[rev-vdW-DF2] amorphous SiO2 with 4.1 OH/nm², band of the antisymmetric C-H stretch of CH3 bonded to Si (4 modes per cell) at the reacting site after the step O-H* + SiMe3(NC4H8) → O-SiMe2(NC4H8)* + CH4, cell area 1.5 nm² (remark: such values missed their lab check in r2SCAN+rVV10; one small patch, and a learned potential made the glass; the product may have lower forms): intensity-weighted band centre (harmonic) = 3019 cm⁻¹